DFT results

Crystal & Case & Theory & Remark & Result \\
\hline
the reaction BH2OC(CH3)(CHC(CH3)(O))* → acac* + BH2* on Ru(0001) & acac: acetylacetonate & optB88-vdW//rev-vdW-DF2 & not checked against measurements & reaction energy E$_{rxn}$, non-interacting separate adsorbates 0.43 eV \\
native-oxide model for ruthenium consisting of a disordered RuO$_2$ layer on Ru(0001) with 3.8 OH per square nanometre & reaction BuSH → SBu* + H* (by S-H scission; BuSH = butanethiol), lateral cell area: 1.57 nm² & rev-vdW-DF2//r²SCAN+rVV10 & not checked against measurements; its electronic state is in doubt; one patch of a glass that a learned potential made & final-state energy with products adsorbed, relative to reactants at infinite separation -1.35 eV \\
a-HfSiO$_4$ & reaction Hf-O + HCl → Hf-Cl + H-O of one molecule with one Hf-O bond, arithmetic mean across 3 typical bonds & r²SCAN on r²SCAN+rVV10 geometries & the same calculation in r2SCAN+rVV10 missed its lab check on reaction energies; a learned potential made the glass; the search is unsure in glasses with a metal; many such bonds gave no path; at some sites the attacked bond doesn't fully break & reaction energy relative to the gas-phase molecule and the pristine glass (negative = exothermic) 0.86 eV \\
CHCHC* → CHC* + CH* reaction on aluminum-terminated γ-TiAl(110) & - & rev-vdW-DF2 & not checked against measurements & reaction energy E$_{rxn}$, non-interacting separate adsorbates -0.46 eV \\